| crystal | symmetry | system | theory | remark | result | expt. |
|---|---|---|---|---|---|---|
| CaTlInBrCl3 | Cm | - | PBEsol | - | volume 30.9 Å³ per atom | - |
| NiPt2Co | P4/mmm | - | EAM (force field) | - | highest zone-centre vibration of the computed cell 245.1 cm⁻¹ | - |
| NaKCs2OI2 | Immm, No. 71 | (001) biaxial strain, ε∥ = +2.4%, ε⊥ = 0 | PBEsol | without LO-TO splitting | top optical phonon 276 cm⁻¹ | - |
| ordered Mg0.25Cd0.25Hg0.5Se | Pm, No. 6 | - | r2SCAN | without LO-TO splitting | top optical phonon 274 cm⁻¹ | - |
| YSbO3 | R3m, No. 160 | - | r2SCAN | without LO-TO splitting | top optical phonon 680 cm⁻¹ | - |
| SnPb2SSe2 | P-3m1, No. 164 | (10-10) biaxial strain, ε∥ = +2%, ε⊥ = 0 | PET-MAD-S 1.6 (machine-learned potential) | - | energy relative to the unstrained cell 8.037 meV/atom; mean in-plane stress, positive in tension 2.175 GPa | - |
| In2AuCu5 | I4/mmm, No. 139 | constrained to the Pd5AuIn2 lattice | PBEsol | - | calculated band gap 0.00 eV | - |
| Ga2Zn2LaBa | P-3m1, No. 164 | - | PBEsol | - | lowest optical phonon at the zone centre (negative if imaginary) 50.06 cm⁻¹; resistivity from phonons at 300 K (in the basal plane) 37.13 μΩ cm; resistivity from phonons at 300 K (along c) 119.2 μΩ cm; electron-phonon coupling constant λ 0.369; electrons' mean free path at 300 K 6.590 nm | - |
| Re2TiV9 | Cmmm, No. 65 | - | r2SCAN | - | volume 13.6 Å³ per atom | - |
| h-BN | - | (0001) biaxial strain, ε∥ = +2.4%, ε⊥ = 0 | MN15 | - | calculated band gap 6.90 eV | unstrained BN (hexagonal, P63/mmc): band gap 6.0 eV (direct) |
| spinel In2CdO4 | - | - | vdW-DF-cx | without LO-TO splitting | top optical phonon 584 cm⁻¹ | - |
| ordered InSbS1.5Se1.5 | R3m, No. 160 | +1% (0001) biaxial strain | r2SCAN+D3(BJ) | - | energy relative to the unstrained cell 1.756 meV/atom; mean in-plane stress, positive in tension 1.123 GPa | - |
| Bi2InSc3O4 | Amm2, No. 38 | - | r2SCAN+rVV10 | doubtful: the cell and its end members may not have kept one structure | energy of mixing from Sc2BiO2 and In2BiO2 in the I4/mmm structure -5.622 meV/atom | - |
| Au3CaB | P4mm, No. 99 | - | PBEsol | - | elastic constant C33 189.3 GPa; elastic constant C44 2.59 GPa; Poisson's ratio (Hill average) 0.438 | - |
| monoclinic WZnO4 | - | -1% strain applied along the [010] axis | HSE06+BSE | - | binding energy of the lowest direct exciton 0.425 eV; energy of the lowest bright exciton 4.145 eV; refractive index at 589 nm with excitons 2.336 | unstrained WZnO4 (P2/c): refractive index 2.19 (single crystal, at 633 nm) |
| GaCl2I | C2/m, No. 12 | under an applied pressure of 6 GPa | optPBE-vdW | - | volume 26.2 Å³ per atom | - |